[r2SCAN+rVV10] V_S–2H complex near the a-HfO2/monolayer MoS2 interface, defect depth 1.5 Å from interface 1, host monolayer MoS2 (remark: one site in one model; the passivant doesn't stay bonded at the defect; a broken-symmetry spin state; its depth differs with its charge; the same calculation in HSE06 missed its lab check): E_t − E_V (+1/0, ML MoS2) = 1.49 eV
[TASK] vacant O site near the amorphous SiO2/monolayer MoS2 interface, interface 2, depth 4.0 Å into a-SiO2, 2 silicon neighbors (remark: one site in one model; one charge is only metastable; the same calculation in HSE06 missed its lab check): E_t − E_V (+2/+1, ML MoS2) = -0.53 eV, E_t − E_V (+2/0, ML MoS2) = -0.56 eV, E_t − E_V (+1/0, ML MoS2) = -0.59 eV